Computed values

Q: What does r2SCAN+rVV10 give for Br₁₃Cu₄Rb₃Tm₂ in Pn3̄, No. 201?
A: The E(VB) − E(VB−1) is 0.00 eV.